Calculated properties

monoclinic HfO₂ (P2₁/c), pair made of indium on the hafnium site and nitrogen on the oxygen site, charge -1, spin 1/2, on the O site with 3 Hf at a mean 2.08 Å, about C1 symmetry, nucleus: Hf with 6 O at 2.04 to 2.23 Å and 1 N at 2.10 Å, 2.1 Å from the atom with the most spin by HSE (remark: this charge is never the stable one; the isotropic part lacks core polarization) → ¹⁷⁷Hf principal hyperfine coupling constant (smallest in magnitude) -23.5 MHz, ¹⁷⁷Hf principal hyperfine coupling constant (middle by magnitude) -25.9 MHz, ¹⁷⁷Hf A-tensor eigenvalue of largest magnitude -27.6 MHz
bixbyite In2O3 (Ia-3), Hf on In's site next to Zn on In's site, charge +1, spin 1/2, on the In site with 6 O at a mean 2.19 Å and the In site with 6 O at a mean 2.19 Å, about C1 symmetry, nucleus: Hf with 6 O at 2.04 to 2.20 Å, part of the defect, 5.07 Å from the atom with the most spin by HSE (remark: a lower, rearranged state exists; the isotropic part lacks core polarization) → ¹⁷⁷Hf principal hyperfine coupling constant (smallest in magnitude) -0.24 MHz, ¹⁷⁷Hf principal hyperfine coupling constant (middle by magnitude) -0.36 MHz, ¹⁷⁷Hf A-tensor eigenvalue of largest magnitude -0.43 MHz
HfSiO₄ (I4₁/amd), pair made of lanthanum on the hafnium site and an interstitial hydrogen atom, charge +2, spin 1, about C1 symmetry, nucleus: Hf with 8 O at 2.03 to 2.30 Å, 2.09 Å from the atom with the most spin by HSE (remark: the defect's images may have set the spin's place; the isotropic part lacks core polarization) → ¹⁷⁷Hf principal hyperfine coupling constant (smallest in magnitude) -8.43 MHz, ¹⁷⁷Hf principal hyperfine coupling constant (middle by magnitude) -8.92 MHz, ¹⁷⁷Hf A-tensor eigenvalue of largest magnitude -9.60 MHz
2H-AlN, pair made of carbon on the nitrogen site and hafnium on the aluminum site, charge -1, spin 1/2, about Cs symmetry, nucleus: Hf with 1 C at 2.05 Å and 3 N at 2.06 to 2.14 Å, part of the defect and with the most spin by HSE (remark: hardly checked against measurements for such a metal; the orbital term is left out, and may be large; the isotropic part lacks core polarization) → ¹⁷⁷Hf principal hyperfine coupling constant (smallest in magnitude) 63.5 MHz, ¹⁷⁷Hf principal hyperfine coupling constant (middle by magnitude) 67.6 MHz, ¹⁷⁷Hf A-tensor eigenvalue of largest magnitude 136 MHz